First-principles data

Crystal & Symmetry & Theory & Energy of formation [eV/atom] \\
\hline
Gd3InMo6O24 & P1 & r2SCAN & -2.52 \\